- Mn2Ge (P63/mmc, no. 194): r²SCAN heat of formation -0.15 eV/atom
- Ta2Te3 (C2/m): optB86b-vdW heat of formation -0.34 eV/atom
- RuZnLaSrO6 (Pc, no. 7): r²SCAN heat of formation -2.39 eV/atom
- K2Na4Co2O5 (P42/mnm): r²SCAN+rVV10 heat of formation -1.42 eV/atom
- InCdAgPo3 (Cm, no. 8): r²SCAN+rVV10 heat of formation -0.18 eV/atom
- Fe2O3 (Ia-3): r²SCAN heat of formation -1.63 eV/atom [experiment: Fe2O3 (trigonal, R-3c): formation enthalpy -822.2 kJ/mol (293 K)]
- half-Heusler hafnium nickel tin (F-43m, no. 216): r²SCAN heat of formation -0.69 eV/atom
- Cu3MgV4O14 (P1): r²SCAN+U heat of formation -2.02 eV/atom
- K4SeI2 (Cmce, no. 64): r²SCAN+rVV10 heat of formation -1.42 eV/atom
- Cu2BeSnSe4 (I-4): r²SCAN heat of formation -0.48 eV/atom
- NiPSe3 (nickel phosphorus triselenide) (C2/m, no. 12): r²SCAN+rVV10 heat of formation -0.28 eV/atom
- C13H9N5Cl2 (P-1, no. 2): r²SCAN+D4 heat of formation 0.05 eV/atom
- RbBS2 (R-3c): r²SCAN heat of formation -1.02 eV/atom
- Rb2MoS4 (rubidium tetrathiomolybdate) (Pnma, no. 62): r²SCAN+rVV10 heat of formation -1.14 eV/atom
- Ni2LaAs2 (P4/nmm, no. 129): r²SCAN heat of formation -0.93 eV/atom
- V2Ti (P-3m1, no. 164): r²SCAN heat of formation 0.01 eV/atom